The Pb_Nb defect in A15 triniobium aluminide (sublattice concentration 1/24) was studied in DFT-PBEsol, where its electronic density of states near the Fermi level (within about 0.4 eV) equals 1.018 states/eV per atom. Within MN15-L, a neutral Hf vacancy (site 2 of 2) in Hf3TaSe8 in P-3m1 (36-atom cell) is found to have an electronic density of states near the Fermi level (within about 0.4 eV) of 0.418 states/eV per atom. Within MACE-MPA-0 (machine-learned potential), the indium iron phosphide In7FeP8 in P-4m2 (large pair separation) is found to have a binding energy E_b of the defect pair (negative for attraction) of 0.127 eV. the magnesium beryllium tin phosphide MgBeSn2P4 in I-4 was studied in SevenNet-0 (machine-learned potential), where its elastic constant C44 equals 29.31 GPa, its Poisson's ratio (Voigt–Reuss–Hill average) equals 0.335, its v_L (polycrystal) equals 5.075 km s⁻¹, its polycrystalline transverse sound velocity equals 2.529 km s⁻¹ and its Debye characteristic temperature from elastic data equals 298.5 K. A neutral Al-on-Fe antisite (site 1 of 3) in Fe2Pt3Al in Cmmm (36-atom cell, from the pure elements) was studied in DFT (r2SCAN) (remark: doubtful: it includes the strain energy of another functional's geometry), where its energy of formation equals -1.72 eV. the cesium gold copper selenide Cs2AuCuSe2 in C2/m was studied in DFT-PBEsol, where its a-axis length equals 15.45 Å, its lattice constant b equals 5.392 Å and its unit-cell edge length c equals 5.306 Å. The (11-20) surface of ScZrN2 in R-3m (11.2 Å film) was studied in hybrid DFT (HSE06) (remark: doubtful), where its electronic density of states near the Fermi level (within about 0.2 eV) equals 0.268 states/eV per atom. The (100) facet of hafnium titanium phosphide HfTi3P2 in I4mm (7.2 Å thick film) was studied in DFT-PBEsol, where its electronic density of states near the Fermi level (within about 0.2 eV) equals 1.088 states/eV per atom. Within r2SCAN+D3(BJ), Sn2V2S5Se3 in Pm is found to have an electronic density of states near the Fermi level (within about 0.4 eV) of 0.433 states/eV per atom, a spin polarization ratio near the Fermi energy of 67.19 % and a largest atomic spin magnetic moment of 1.302 μ_B. The Nb_Bi defect in strontium bismuth oxide SrBi2O6 in P-31m (16.7% Nb-doped) was studied in DFT (r2SCAN), where its onset of the high-absorption region (α ≥ 10/μm) equals 2.809 eV, its R(589 nm) equals 16.31 %, its real refractive index (589 nm) equals 2.355, its extinction coefficient k at 589 nm equals 0.021 and its extinction coefficient k at 193 nm equals 0.650. Within LAK, an isolated sheet of Sb2Te3 (antimony(III) telluride) is found to have an E_vac − E_CBM of 4.27 eV. Within r2SCAN+SOC, Sb substituting for Si (8-fold site) in Sc2Pt4AlSi3 in P-4m2 (1 in 12) is found to have a ΔE_sub of 1.09 eV. The (11-20) surface of RhTeS2 in R-3m (3.5 Å film) was studied in DFT-PBEsol, where its vacuum work function equals 5.07 eV. Within hybrid DFT (HSE06), the (001) surface of LaRuIn4 in Pmma (7.4 Å film) (remark: doubtful: it includes the strain energy of another functional's geometry) is found to have a γ_surf of 1.04 J/m^2. Within HISS, the (10-11) facet of sodium thorium arsenide Na2ThAs2 in P-3m1 (10.3 Å thick film) is found to have a calculated band gap of 0.64 eV. The (010) facet of Ca-La-Zn compound CaLa2Zn in Immm (10.8 Å thick film) was studied in HSE03 (remark: doubtful: it includes the strain energy of another functional's geometry), where its γ_surf equals 0.60 J/m^2. Within DFT-PBEsol, the (110) facet of Zr-Ru-Co-Ga compound ZrRuCoGa in F-43m (4.3 Å thick film) is found to have a vacuum work function of 4.13 eV. PtAu in Cmmm was studied in hybrid DFT (HSE06), where its electronic density of states near the Fermi level (within about 0.2 eV) equals 0.402 states/eV per atom and its Fermi velocity averaged over the Fermi surface equals 9.272 10⁵ m/s. The Ti_Sr defect in tetragonal strontium hafnate in I4/mcm (sublattice concentration 1/8) was studied in DFT (r2SCAN), where its net spin magnetic moment per cell equals 2.002 μ_B and its largest atomic spin magnetic moment equals 1.651 μ_B. The Cu_Zn defect (site 1 of 6) in silver zinc gallium sulfide AgZn3GaS5 in P1 (sublattice concentration 1/12) was studied in DFT (r2SCAN), where its calculated largest spacing between adjacent energy levels near the Fermi level equals 2.077 eV and its calculated HOMO-LUMO energy gap ΔE_HL equals 0.000 eV. Within hybrid DFT (HSE06), Ga substituting for Sb in Pd2InSb in P-6m2 (1 in 8) is found to have an electronic density of states near the Fermi level (within about 0.4 eV) of 0.397 states/eV per atom. The (110) surface of CoNi3Al3 in Imm2 (10.5 Å film) was studied in DFT (r2SCAN), where its vacuum work function equals 4.62 eV. Within HISS, the (010) surface of Hf2N2O in P21/m (5.1 Å film) is found to have a calculated band gap of 2.91 eV. the titanium iridium germanide Ti4Ir7Ge6 in Im-3m was studied in DFT (LDA) (remark: doubtful: the average over energy may be far from the value at the Fermi level itself, and can even change the other way), where its electronic density of states near the Fermi level (within about 0.4 eV) equals 0.759 states/eV per atom. Within hybrid DFT (HSE06), the (010) facet of cadmium zinc sulfide CdZn3S4 in Cm (9.6 Å thick film) is found to have a γ_surf of 0.38 J/m^2. The (100) facet of Zr-Rh-Ga compound Zr4RhGa in I422 (6.6 Å thick film) was studied in HSE12, where its calculated band gap equals 0.00 eV. Within SevenNet-0 (machine-learned potential), the V_Ga^× defect in Mo-Pt-Ga compound Mo6PtGa in Pm-3 (supercell size: 32 atoms, reference: pure elements) is found to have an energy of formation of 2.89 eV. The V_Mn^× defect in Nb-Mn-Ir compound Nb2Mn3Ir in P63/mmc (supercell size: 36 atoms) was studied in DFT-PBEsol (remark: doubtful), where its net spin magnetic moment per cell equals 0.000 μ_B and its largest atomic spin magnetic moment equals 0.000 μ_B. the chromium germanide Cr7Ge in R-3m (near configuration) was studied in DFT-PBEsol, where its minimum Ge–Ge separation equals 2.630 Å. Within hybrid DFT (HSE06), AlInO2 in I4mm is found to have a mixing enthalpy with respect to I4/mmm InO and I4/mmm AlO of -22.40 meV per atom. Within PBEsol+D3(BJ), the (100) surface of CaAu2Si2 in I4/mmm (10.8 Å film) is found to have an electronic density of states near the Fermi level (within about 0.2 eV) of 0.397 states/eV per atom. The Gd_Ta defect in barium bismuth tantalum oxide Ba2BiTaO6 in R-3 (sublattice concentration 1/4) was studied in DFT-PBEsol, where its a-axis length equals 6.081 Å, its unit-cell edge length c equals 14.70 Å, its doped-site bond distance d_avg, averaged over the 6 nearest neighbours equals 2.197 Å and its per-atom volume change ΔV/V_0 equals 1.046 %.